According to optPBE-vdW, Ti3VPd8 [C2/m, No. 12] (remark: doubtful: it includes the strain energy of another functional's geometry) has an energy of mixing from VPd2 and TiPd2 in the Immm structure of 5.456 meV/atom.

At the SevenNet-0 (machine-learned potential) level, TiVPd4 [C2/m, No. 12] shows an energy of mixing from VPd2 and TiPd2 in the Immm structure of -18.51 meV/atom.